Computed values

According to PBEsol (partly with r2SCAN force constants) + T-matrix and Boltzmann transport, Sb replacing Si in 4H-carborundum (4H phase, defect on the Si h site, charge state +1, without free-carrier scattering, orientationally averaged) (remark: the same calculation in r2SCAN missed its lab check on dopants that give free carriers; the defect's scattering is probably a little low; from a small supercell, whose images affect the defect strongly) has a lattice thermal conductivity κL (300 K, 1e17 defects/cm³) of 420 W/(m·K), a lattice thermal conductivity at 300 K for a defect concentration of 1 × 10¹⁸ cm⁻³ of 387 W/(m·K), a lattice thermal conductivity at 300 K for a defect concentration of 1 × 10¹⁹ cm⁻³ of 293 W/(m·K) and a lattice thermal conductivity (LTC) with 1 × 10^20 defects/cm^3 at T = 300 K of 157 W/(m·K).